First-principles data

Ni$_3$Sn$_2$Sb$_2$ (C2/m)
functional: LDA
remark: doubtful: it includes the strain energy of another functional's geometry
formation energy from the elements: -0.24 eV atom⁻¹

Sn$_2$ZnO$_3$, 2D sheet, isotropic in-plane strain of +4%
functional: PBE
remark: without LO-TO splitting
highest-frequency Γ mode without LO–TO splitting: 473 cm^-1